When Au4Ga3Bi3 in P3m1 (+1% biaxial strain in the (0001) plane) is calculated with DFT (r2SCAN), the strain normal to the (0001) plane is -1.302 %.

We ran r2SCAN+rVV10 on PtNiF2 in R-3m (+3.6% biaxial strain in the (0001) plane) and found that its strain normal to the (0001) plane is -2.208 %.